DFT results

formula  space group  system  functional  result
VIr3In2  P4/mmm  (101) surface, 5.6 Å film  DFT-PBEsol  near-Fermi-level density of states (DOS, window half-width ≈ 0.2 eV) 0.785 states/eV per atom
trigonal PdNi  P3m1, no. 156  (112̄0) slab, 5.3 Å slab  DFT-PBEsol  WF 4.9 eV